{"compound": "LuInAl2As4", "space_group": "P4/mmm", "method": "DFT (r2SCAN)", "average volume per atom [Å³ per atom]": 21.0}
{"compound": "Al1 In5 Pt3", "space_group": "P3m1, no. 156", "system": "-1.5% uniaxial strain along [0001]", "method": "DFT-PBEsol", "calculated band gap [eV]": 0.00}
{"compound": "Al1 Ga5 P6", "space_group": "Cm, no. 8", "system": "+1.5% shear strain between [001] and [010]", "method": "GLLB-SC", "remark": "doubtful: the result may have an error that comes from the set-up or the analysis", "hole eff. mass (directional harmonic avg.) [m0]": 0.254}
{"compound": "Nb4Ni3P8", "space_group": "P-4m2", "method": "SevenNet-l3i5 (machine-learned potential)", "lowest zone-center optical phonon frequency (negative if imaginary) [cm^-1]": 55.28}
{"compound": "O6 Pb2 Sn1 Zr1", "space_group": "R3m, no. 160", "method": "DFT-PBE", "remark": "doubtful: it includes the strain energy of another functional's geometry", "formation energy per atom [eV per atom]": -1.89}
{"compound": "Bi1 Ca1 Hg1", "space_group": "F-43m, no. 216", "system": "on the lattice of CaAuBi", "method": "DFT (r2SCAN)", "remark": "without LO-TO splitting", "highest optical phonon frequency at Γ [cm^-1]": 180}
{"compound": "Al3PAs2", "space_group": "P3m1", "method": "DFT-PBE", "bulk elastic modulus [GPa]": 72}
{"compound": "Cd3 Nb2 P4", "space_group": "P-43m, no. 215", "method": "DFT-PBEsol", "density of electronic states g(E) within roughly 0.2 eV on either side of the Fermi level [states/eV per atom]": 0.663}
{"compound": "Al2 In3 N1 P4", "space_group": "R3m, no. 160", "method": "GFN1-xTB (tight binding)", "bulk elastic modulus [GPa]": 67}
{"compound": "FeIr2Ni4Ge", "space_group": "P4/mmm", "method": "MACE-MPA-0 (machine-learned potential)", "formation energy per atom [eV per atom]": -0.11}
{"compound": "Br2 Cd1 P2 Y2", "space_group": "R3m, no. 160", "system": "-0.75% biaxial strain in the (0001) plane", "method": "DFT (r2SCAN)", "calculated band gap [eV]": 0.73}
{"compound": "O10 Sb1 Ta3", "space_group": "P4mm, no. 99", "method": "PET-OMat-S (machine-learned potential)", "lowest zone-center optical phonon frequency (negative if imaginary) [cm^-1]": -158.2}
{"compound": "Ag1 Cu1 Ni4 Sn2", "space_group": "P4/mmm, no. 123", "system": "+0.75% shear strain between [100] and [001]", "method": "DFT (LDA)", "density of electronic states g(E) within roughly 0.2 eV on either side of the Fermi level [states/eV per atom]": 0.612}
{"compound": "L12 Pt3Pb", "space_group": "Pm-3m, no. 221", "method": "DFT-PBE", "calculated band gap [eV]": 0.00}
{"compound": "Hf1 Nb1 Si4 Ti2", "space_group": "Pmmm, no. 47", "system": "at 5 GPa", "method": "DFT-PBEsol", "density of electronic states g(E) within roughly 0.2 eV on either side of the Fermi level [states/eV per atom]": 0.534}
{"compound": "WNi", "space_group": "P4/mmm", "system": "+1.6% biaxial strain in the (001) plane, other dimensions held", "method": "DFT (r2SCAN)", "mean nearest-neighbor separation [angstrom]": 2.667, "shortest Ni–X distance (X in the first shell) [angstrom]": 2.667, "maximum first-shell bond length around nickel [angstrom]": 2.696}